α-gallium mononitride, manganese at the gallium position neighboring the lithium interstitial, charge 0, spin 5/2, about Cs symmetry, nucleus: Ga with 4 N at 1.91 to 1.97 Å, 3.04 Å from the atom with the most spin by DD-PBE0 on HSE06 geometries => ∫(ρ↑ − ρ↓) dV over the atom's Voronoi cell 0.009 electrons
clean Si₀.₅Ge₀.₅(001)(2×1), gain peak (mostly the Si-H stretch of SiH3 bonded to Si; the higher in wavenumber of 2 such) in the infrared difference spectrum (after less before, reacting groups only, field normal to the surface, 20 cm-1 line width) of the step Si2H6(g) → Si2H5* + H* (at the two atoms of one dimer (bare Si and bare Si)), 2.5 nm² cell by r2SCAN+rVV10 (remark: the product may have lower forms) => harmonic wavenumber 2221 1/cm
ferroelectric orthorhombic hafnium(IV) oxide, silicon at the hafnium position neighboring zirconium at the hafnium position, charge -1, spin 1/2, about C1 symmetry, nucleus: Si with 3 O at 1.68 to 1.71 Å, part of the defect and with the most spin by DD-PBE0 on HSE06 geometries (remark: the electron may be partly the host's own; the isotropic part lacks core polarization) => ²⁹Si isotropic hyperfine coupling constant -1760 MHz, anisotropic HF interaction constant b for ²⁹Si (defined by A∥ = a + 2b) -57.7 MHz
N on C's site with added H near the interface of nitrided SiO2 on the polar faces of 4H-SiC, 1.4 Å into the 4H-SiC from interface 1, the Si face, (0001), of 4H-SiC against nitrided SiO2 by HSE06 (remark: one site in one model; its depth differs with its charge; not checked against measurements) => passivation reaction energy referenced to H₂ molecules, with the Fermi level at midgap of 4H-SiC (negative = exothermic) 0.63 eV
1L H-MoSTe (Te-Mo-S, Te side down) on 1L MoSe₂ in the AbA CaC configuration, sites lettered from the bottom, anions in capitals, strained to a common lattice by rev-vdW-DF2 (remark: not checked against measurements) => potential step ΔV (upper minus lower vacuum) -1261.7 mV, rigid-layer shear mode frequency 18.2 1/cm, rigid-layer LBM frequency 29.1 1/cm
a shorted capacitor of monoclinic (P21/c) ZrO2 (001) between O-ended IrO2(100) electrodes, 8 cation planes thick, clamped to the polar phase's lattice, twofold axis a along the polar phase's long axis, rutile IrO2 strained to fit the film, single domain by PBEsol with a finer k-mesh on r2SCAN+rVV10 geometries (remark: not checked against measurements; an electrode reconstructed; an electrode reconstructed in the reference capacitor; an interface reacted in the reference capacitor; the film didn't stay polar in the reference capacitor) => energy relative to the same capacitor with a film that started polar 29 meV per formula unit
the gas-phase protolysis Ti(CH3O)F3 + CH3OH → Ti(CH3O)2F2 + HF by ωB97X-D3(BJ) => Ti–F bond distance (reacting bond, first reactant) 1.76 angstrom, Mayer bond order of the reacting Ti-F bond in the first reactant 0.93, first reactant's Hirshfeld charge on titanium 0.78 e, length of the hydrogen–oxygen bond that reacts in the second reactant 0.96 angstrom, H–O Mayer bond order in the second reactant (reacting bond) 0.98
CH₃CHOH(ads) on CO-precovered Mo(110) with a CO areal density of 10.7 × 10^14 cm⁻², 1.12 nm² cell by rev-vdW-DF2 (remark: this method missed its lab check on clean surfaces; includes a transfer of charge that depends on the cell, and is probably overstated; it binds differently on the clean surface) => ΔΔE_ads vs. clean surface (positive = weaker binding) 0.75 eV
layer of atomic oxygen on the (100) surface of copper, 5.1 O atoms/nm² by rev-vdW-DF2 (remark: this method missed its lab check on pure metals) => average O adsorption energy referenced to gaseous H₂O less H₂, negative if exothermic 0.38 eV
reaction 2 MoCl5(g) + 10/3 (CH3)2NNH2(g) → Mo2N(s) + 10/3 CH3NCH2(g) + 7/6 N2(g) + 10 HCl(g) by rev-vdW-DF2 (remark: this method missed its lab check, putting depositions too far uphill) => reaction energy (electronic) 2.06 eV, reaction free energy ΔG(T = 200 °C, p_i = 1 bar for each gas) -5.37 eV, reaction free energy ΔG(T = 300 °C, p_i = 1 bar for each gas) -6.64 eV, reaction free energy ΔG(T = 400 °C, p_i = 1 bar for each gas) -7.92 eV
hydroxylated α-cristobalite SiO₂(101) (single silanols, 4.9 OH/nm²), band of the O-H stretch of weakly hydrogen-bonded OH bonded to Si and Zn (one mode per cell) at the reacting site after the step Zn-O-H* + Hf(NMe2)4 → Zn-O-Hf(NMe2)3* + HNMe2 (earlier: ZnMe2 binds at O-H and loses Me as CH4, then H2O replaces the grafted group's Me with OH, releasing CH4), 1.6 nm² cell by PBEsol (remark: such values missed their lab check in r2SCAN+rVV10; the product may have lower forms) => harmonic wavenumber 3449 1/cm
interstitial F at the coincidence interface of tetragonal MoSi2(110) with two sheets of graphene, one solute atom per 0.71 nm², matched at 4:13 surface cells, rotated by 13.9°, graphene strained by 2.1% and 1.8% by rev-vdW-DF2 (remark: the same calculation in r2SCAN missed its lab check; an idealized interface, with no sites tried inside the graphene) => Rice-Wang strengthening energy per solute atom (positive = strengthening, negative = embrittling), solute remaining on the MoSi₂ surface -0.67 eV
beta-Ga2O3 (C2/m), Ca on Ga's site next to Si on Ga's site, charge 0, at a 6-fold site of Ga and a 4-fold site of Ga, C1 symmetry, local vibrational mode: the 3rd highest of 4, mainly a stretch of O-Si by HSE06 at r2SCAN's lattice (remark: its lab check passed, but had no case like this; may lie within the host's longitudinal optical band) => harmonic wavenumber 862 1/cm
tetragonal titanium monoaluminide (TiAl) (P4/mmm), (110) cleavage, L10 structure, cut between atomic planes 1.41 Å apart, with Al outermost on one side and Ti on the other by r2SCAN+rVV10 on r2SCAN geometries (remark: not checked against measurements; r2SCAN probably overstates the clean faces' magnetism) => relaxed cleavage energy (sum over both faces, 1×1 cell) 4.50 J/m2, rigid decohesion energy (sum over both surfaces, no relaxation) 4.59 J/m2, maximum traction under rigid separation (estimated at the r2SCAN peak-traction opening) 24.4 GPa
rutile tin(IV) oxide, antimony at the tin position neighboring the tin vacancy, in its lowest form at each charge by DD-r2SCAN (remark: the supercell may bias an open shell's anisotropy; not checked against measurements) => lowest of the three principal elastic dipole components, charge -2, Fermi level pinned to the VBM (positive = lattice dilation) 1.2 eV, intermediate principal double-force moment of the defect (elastic dipole, positive = expansive), charge -2, Fermi level at the top of the valence band 4.0 eV, highest principal component of the elastic dipole tensor, P_max (charge state -2, Fermi level at the valence band maximum, positive for expansion of the host) 11.1 eV
gas-phase ligand exchange between SiF₄ and SiCl(CH₃)₃ to form SiClF₃ and SiF(CH₃)₃ by r2SCAN-D4//ωB97X-D3(BJ) (remark: not checked against measurements) => 298 K reaction enthalpy 14.3 kJ mol⁻¹